Formula & Case & Method & Remark & net growth per cycle (GPC) of Cu at 100 °C [atoms/nm²] \\
\hline
thermal ALD of Cu on Cu(111) using Cu(acac)2 and NH$_3$ & doses: 10 Pa for 2 s then 100 Pa for 10 s, with 5 s purges, acac: acetylacetonate & a mean-field microkinetic model on optB88-vdW//rev-vdW-DF2 (worse than guessing on published processes) & this model missed its lab check; the precursor already loosens a ligand as it lands; the model has no sink for the precursor's carbon, so any that stays limits growth; no growth of Cu; that may be false, as this functional puts deposition too far uphill & 0.0060 \\